Simulation summary

According to r2SCAN meta-GGA, the Fe-Ir compound Fe$_{7}$Ir (space group #229) has a net magnetic moment μ of 2.50 μB per atom.
At the r2SCAN meta-GGA level, the Mo-Rh-Zn compound Mo$_{2}$Rh$_{9}$Zn (space group #123) shows a C$_{11}$ of 413 GPa, a C$_{12}$ of 189 GPa, a C$_{13}$ of 198 GPa, a C$_{33}$ of 382 GPa, a C$_{44}$ of 163 GPa and a C$_{66}$ of 182 GPa.
At the r2SCAN meta-GGA level, the Ti-Ag-Zn compound TiAg$_{3}$Zn$_{12}$ (space group #123) shows an absorptive part of the interband relative permittivity at 3 eV of 9.6 and an absorptive part of the interband relative permittivity at 5 eV of 4.0.
At the r²SCAN shifted to the HSE06 gap level, Na3Mg2SbSe6 (space group C2/m) shows a refractive index n (λ → ∞) of 2.61, an ion-clamped dielectric constant of 6.82, a refractive index at 589 nm of 2.63, a long-wavelength birefringence of 0.246, a double refraction for 589 nm light of 0.246 and an energy at which direct absorption first reaches 1 per micrometre of 1.33 eV.
According to r2SCAN meta-GGA, Ca$_{2}$Pd$_{3}$GaSi$_{4}$ (calcium palladium gallium silicide) (space group #115) has a DOS at E$_{F}$ of 0.35 per eV per atom.
According to r2SCAN meta-GGA, Ca$_{2}$Rh$_{5}$B$_{2}$Sb (space group #127) has a C$_{11}$ of 239 GPa, a C$_{12}$ of 111 GPa, a C$_{13}$ of 133 GPa, a C$_{33}$ of 193 GPa, a C$_{44}$ of 70.7 GPa and a C$_{66}$ of 75.2 GPa.
At the r2SCAN meta-GGA level, the Ba-Rh-Ga compound Ba$_{3}$RhGa$_{3}$ (space group #12) shows a minimum rhodium–gallium bond distance d$_{min}$ of 2.53 Å, a shortest Ga–Ga distance of 2.83 Å, a minimum barium–rhodium bond distance d$_{min}$ of 3.29 Å and a minimum barium–gallium bond distance d$_{min}$ of 3.34 Å.
According to r²SCAN+rVV10, C$_{14}$H$_{14}$B$_{2}$CuN$_{2}$O$_{8}$S$_{4}$ (space group #2) has a formation energy from the elements of -0.50 eV/atom.
At the HSE06 hybrid DFT level, spinel NiRh$_{2}$S$_{4}$ shows a theoretical smallest direct gap of 0.66 eV.
According to r2SCAN meta-GGA, InGa4Al (space group C2/m) has an average volume of indium atoms by Bader partitioning of 24.4 Å^3, an average volume of gallium atoms by Bader partitioning of 20.3 Å^3 and an average volume of aluminum atoms by Bader partitioning of 13.7 Å^3.
At the r²SCAN shifted to the HSE06 gap level, Nd$_{2}$ScRhO$_{6}$ (neodymium scandium rhodium oxide) (space group #14) (remark: 4f levels left out) shows an energy at which direct absorption first reaches 1 per micrometre of 3.83 eV, a theoretical excess of the optical onset over the energy gap of 0.22 eV, an energy at which direct absorption first reaches 10 per micrometre of 4.35 eV, a direct contribution to the absorption coefficient at 589 nm of 0.00 per μm and a theoretical maximum power conversion efficiency of a 0.5 μm thick solar cell from direct absorption of 0.2 %.
According to r2SCAN meta-GGA, Ac$_{2}$CuSbS$_{5}$ (space group #36) has a cell volume per atom of 23.8 Å³/atom.
According to r2SCAN meta-GGA, Co$_{4}$Ge$_{5}$ (cobalt germanide) (space group #116) has a formation energy from the elements of -0.02 eV/atom.
At the r2SCAN meta-GGA level, Y$_{4}$ZrSi$_{3}$ (yttrium zirconium silicide) (space group #162) shows an average volume of yttrium atoms by Bader partitioning of 18.0 Å^3, an average volume of zirconium atoms by Bader partitioning of 17.1 Å^3 and an average volume of silicon atoms by Bader partitioning of 31.3 Å^3.
At the r2SCAN meta-GGA level, the Mn-Pd-Au compound Mn$_{3}$Pd$_{3}$Au$_{2}$ (space group #47) shows a worst-axis ρ$_{0λ}$ of 39.5 ×10⁻¹⁶ Ω m² and a transport spin polarization P$_{t}$ of 34 %.
According to r2SCAN meta-GGA, the La-Ag-Au compound La$_{3}$AgAu$_{3}$ (space group #44) has an average Bader charge of La of 1.54 e, an average Bader charge of Ag of -0.65 e and an average Bader charge of Au of -1.32 e.
At the r2SCAN meta-GGA level, CaRu2GeP (space group I4mm) shows a DOS at E$_{F}$ of 0.51 per eV per atom.
According to r2SCAN meta-GGA, the Zr-Rh compound Zr$_{8}$Rh (space group #139) has an absorptive part of the interband relative permittivity at 0.5 eV of 108, an absorptive part of the interband relative permittivity at 0.75 eV of 76, an absorptive part of the interband relative permittivity at 1 eV of 51, an absorptive part of the interband relative permittivity at 1.25 eV of 30, an absorptive part of the interband relative permittivity at 1.5 eV of 24 and an absorptive part of the interband relative permittivity at 2 eV of 15.
At the r2SCAN meta-GGA level, La8MgAl7O24 (space group Pm-3m) shows a minimum aluminum–oxygen bond distance d$_{min}$ of 1.82 Å, a minimum magnesium–oxygen bond distance d$_{min}$ of 1.98 Å and a minimum lanthanum–oxygen bond distance d$_{min}$ of 2.68 Å.
At the r2SCAN meta-GGA level, the Pd-Ga-Al compound Pd$_{6}$Ga$_{2}$Al (space group #136) shows a worst-axis ρ$_{0λ}$ of 15.4 ×10⁻¹⁶ Ω m².
At the r2SCAN meta-GGA level, Cu2CoTe3 (space group C2/m) shows an absorptive part of the interband relative permittivity at 0.5 eV of 41, an absorptive part of the interband relative permittivity at 0.75 eV of 28, an absorptive part of the interband relative permittivity at 1 eV of 20, an absorptive part of the interband relative permittivity at 1.25 eV of 21, an absorptive part of the interband relative permittivity at 1.5 eV of 15 and an absorptive part of the interband relative permittivity at 2 eV of 14.
At the r²SCAN shifted to the HSE06 gap level, strontium metatantalate (SrTa$_{2}$O$_{6}$) (space group #12) shows an energy at which direct absorption first reaches 1 per micrometre of 6.20 eV, a theoretical excess of the optical onset over the energy gap of 0.39 eV, an energy at which direct absorption first reaches 10 per micrometre of 6.60 eV, a direct contribution to the absorption coefficient at 589 nm of 0.00 per μm and a theoretical maximum power conversion efficiency of a 0.5 μm thick solar cell from direct absorption of 0.0 %.
At the r²SCAN shifted to the HSE06 gap level, EuMgF$_{4}$ (europium magnesium fluoride) (space group #63) shows an energy at which direct absorption first reaches 1 per micrometre of 4.35 eV, a theoretical excess of the optical onset over the energy gap of 1.20 eV, an energy at which direct absorption first reaches 10 per micrometre of 5.15 eV, a direct contribution to the absorption coefficient at 589 nm of 0.00 per μm and a theoretical maximum power conversion efficiency of a 0.5 μm thick solar cell from direct absorption of 0.4 %.
At the r2SCAN meta-GGA level, the Ca-Pd-Sn-Bi compound Ca$_{2}$Pd$_{4}$Sn$_{3}$Bi (space group #115) shows an unscreened Drude plasma energy of 4.76 eV, a minimum unscreened ħω_p over polarizations of 2.88 eV, a lowest volume plasmon energy E$_{p}$ of 11.61 eV, a localized surface plasmon resonance quality factor −ε$_{1}$/ε$_{2}$ at 633 nm of 1.1, a solar absorptivity of the opaque material of 33 % and a daylight transmittance of a 10 nm film of 49 %.
At the r2SCAN meta-GGA level, Zr$_{8}$C$_{3}$ON$_{3}$ (space group #166) shows a L* (CIELAB colour) of 77, a redness (a*) of 1, a CIE 1976 b* coordinate of 23 and a CIE 1976 a,b chroma of 23.
According to r²SCAN+rVV10, cesium tetrachlorogallate (CsGaCl$_{4}$) (space group #62) has an electron DOS mass m$_{de}$ of 0.63 m_e, a conduction band effective density of states N$_{c}$ at 300 K of 1.3e+19 cm⁻³, a CB1–CB2 separation of 0.14 eV, a hole effective mass of 5.5 m_e, a density of states effective mass of holes of 10 m_e and a N$_{V}$ (300 K) of 7.9e+20 cm⁻³.
According to r2SCAN meta-GGA, La2Pd4AsP3 (space group P-4m2) has a DOS at E$_{F}$ of 0.29 per eV per atom.
According to r2SCAN meta-GGA, Y$_{8}$Se$_{3}$S$_{4}$ (space group #12) has an average volume of yttrium atoms by Bader partitioning of 18.4 Å^3, an average volume of selenium atoms by Bader partitioning of 31.3 Å^3 and an average volume of sulfur atoms by Bader partitioning of 27.9 Å^3.
According to r2SCAN meta-GGA, Ti4Mn3Au (space group P4/mmm) has a net magnetic moment μ of 0.20 μB per atom.
According to r2SCAN meta-GGA, HfNiGe (hafnium nickel germanide) (space group #216) has an energy separation between the two highest valence bands of 0.00 eV.
At the r2SCAN meta-GGA level, ReTcS$_{4}$ (rhenium technetium sulfide) (space group #2) shows an E$_{g}$ (r2SCAN, no SOC) of 1.06 eV.
According to r2SCAN meta-GGA, the Ca-Mg-Au compound CaMgAu$_{5}$ (space group #119) has a bulk modulus of 102 GPa.